Simulation summary

At the r2SCAN+rVV10 level, RbCdGeP2 (P-1, No. 2) shows an average Bader charge of Rb of 0.79 e, an average Bader charge of Cd of 0.52 e, an average Bader charge of Ge of 0.50 e and an average Bader charge of P of -0.90 e. At the r²SCAN level, RbMn5Se8 (C2/m, No. 12) shows an average Bader charge of Rb of 0.82 e, an average Bader charge of Mn of 1.19 e and an average Bader charge of Se of -0.85 e. According to r2SCAN+rVV10, KLi3Ca4Cl12 (Im-3, No. 204) has an average Bader charge of K of 0.89 e, an average Bader charge of Li of 0.92 e, an average Bader charge of Ca of 1.60 e and an average Bader charge of Cl of -0.84 e. At the r²SCAN level, SnV2O7 (Pa-3, No. 205) shows an average Bader charge of Sn of 2.74 e, an average Bader charge of V of 2.34 e and an average Bader charge of O of -1.06 e. According to r²SCAN, Ti8PtAg3 (P4/mmm, No. 123) has an average Bader charge of Pt of -1.65 e and an average Bader charge of Ag of -1.04 e. At the r2SCAN+rVV10 level, C7H5I2O2Re (C2/m, No. 12) shows an average Bader charge of Re of 1.23 e, an average Bader charge of H of 0.13 e, an average Bader charge of C of 0.15 e, an average Bader charge of O of -1.19 e and an average Bader charge of I of -0.30 e. According to r2SCAN+U, CaNi2(PO4)2 (C2/c, No. 15) has an average Bader charge of Ca of 1.67 e, an average Bader charge of Ni of 1.41 e, an average Bader charge of P of 3.88 e and an average Bader charge of O of -1.53 e. According to r2SCAN+rVV10, MnC6N2H4Br2 (P2_1, No. 4) has an average Bader charge of Mn of 1.41 e, an average Bader charge of C of 0.36 e, an average Bader charge of N of -1.35 e, an average Bader charge of H of 0.12 e and an average Bader charge of Br of -0.69 e. At the r2SCAN+U level, SrUO3 (Pnma) shows an average Bader charge of Sr of 1.60 e, an average Bader charge of U of 2.53 e and an average Bader charge of O of -1.38 e. According to r²SCAN, LaMg12 (I4/mmm) has an average Bader charge of La of 1.12 e and an average Bader charge of Mg of 0.57 e. According to r2SCAN+rVV10, Na3LaU2Te6 (C2/m, No. 12) has an average Bader charge of Na of 0.86 e, an average Bader charge of La of 1.73 e, an average Bader charge of U of 1.72 e and an average Bader charge of Te of -1.29 e. According to r²SCAN, Hf3Rh4Zn (R-3m, No. 166) has an average Bader charge of Hf of 1.71 e, an average Bader charge of Rh of -1.33 e and an average Bader charge of Zn of 0.19 e. According to r²SCAN, MnFe2Se4 (C2/m, No. 12) has an average Bader charge of Mn of 1.12 e, an average Bader charge of Fe of 1.00 e and an average Bader charge of Se of -0.78 e. At the r²SCAN level, Ce4NpS10 (I4/m) shows an average Bader charge of Ce of 1.99 e, an average Bader charge of Np of 2.08 e and an average Bader charge of S of -1.00 e. At the r²SCAN level, Sc2PtAl3 (P63/mmc) shows an average Bader charge of Sc of 1.44 e, an average Bader charge of Pt of -4.03 e and an average Bader charge of Al of 0.39 e. At the r²SCAN level, AgGaAl4S8 (P-42m, No. 111) shows an average Bader charge of Ag of 0.45 e, an average Bader charge of Ga of 1.32 e, an average Bader charge of Al of 2.34 e and an average Bader charge of S of -1.39 e. According to r2SCAN+rVV10, InTe (C2/m, No. 12) has an average Bader charge of In of 0.62 e and an average Bader charge of Te of -0.62 e. According to r2SCAN+rVV10, Rb3KLi2Bi2 (P3m1, No. 156) has an average Bader charge of Rb of 0.67 e, an average Bader charge of K of 0.71 e, an average Bader charge of Li of 0.86 e and an average Bader charge of Bi of -2.22 e. At the r²SCAN level, Ca6CuIn5 (Cmmm, No. 65) shows an average Bader charge of Ca of 1.31 e, an average Bader charge of Cu of -1.25 e and an average Bader charge of In of -1.32 e. At the r2SCAN+rVV10 level, C2H2N4O12 (P2_1/c, No. 14) shows an average Bader charge of C of 0.99 e, an average Bader charge of H of 0.18 e, an average Bader charge of N of 0.90 e and an average Bader charge of O of -0.50 e. At the r²SCAN level, Zn3BeSe4 (I-42m) shows an average Bader charge of Zn of 0.83 e, an average Bader charge of Be of 1.64 e and an average Bader charge of Se of -1.03 e. According to r²SCAN, TiTaGaC (P-6m2, No. 187) has an average Bader charge of Ti of 1.51 e, an average Bader charge of Ta of 1.32 e, an average Bader charge of Ga of -0.81 e and an average Bader charge of C of -2.02 e. At the r²SCAN level, YMgZr2 (P4mm, No. 99) shows an average Bader charge of Y of 0.76 e, an average Bader charge of Mg of 0.26 e and an average Bader charge of Zr of -0.51 e. At the r²SCAN level, Mg2Pd8In (C2/m, No. 12) shows an average Bader charge of Mg of 1.59 e, an average Bader charge of Pd of -0.50 e and an average Bader charge of In of 0.83 e. At the r²SCAN level, Sc2PdAl6 (P-3m1) shows an average Bader charge of Sc of 1.45 e, an average Bader charge of Pd of -3.03 e and an average Bader charge of Al of 0.02 e. According to r2SCAN+rVV10, Cs3LaBi2Se6 (C2/m, No. 12) has an average Bader charge of Cs of 0.77 e, an average Bader charge of La of 1.86 e, an average Bader charge of Bi of 1.19 e and an average Bader charge of Se of -1.09 e. According to r²SCAN, Y4CoTe (Pnma, No. 62) has an average Bader charge of Y of 1.10 e, an average Bader charge of Co of -2.63 e and an average Bader charge of Te of -1.77 e. According to r²SCAN, La2PdPt2 (Immm, No. 71) has an average Bader charge of La of 1.55 e, an average Bader charge of Pd of -0.62 e and an average Bader charge of Pt of -1.24 e. At the r2SCAN+rVV10 level, Rb2NaAmCl6 (C2/m) shows an average Bader charge of Rb of 0.88 e, an average Bader charge of Na of 0.88 e, an average Bader charge of Am of 2.01 e and an average Bader charge of Cl of -0.78 e. According to r²SCAN, YRh6Ge3Si (P-6m2, No. 187) has an average Bader charge of Y of 1.80 e, an average Bader charge of Rh of -0.54 e, an average Bader charge of Ge of 0.18 e and an average Bader charge of Si of 0.91 e. According to r2SCAN+U+rVV10, CsCuCl2F (I4/mmm) has an average Bader charge of Cs of 0.88 e, an average Bader charge of Cu of 1.13 e, an average Bader charge of Cl of -0.63 e and an average Bader charge of F of -0.75 e. According to r²SCAN, BaY5Ag6 (Cmmm, No. 65) has an average Bader charge of Ba of 1.05 e, an average Bader charge of Y of 1.58 e and an average Bader charge of Ag of -1.49 e.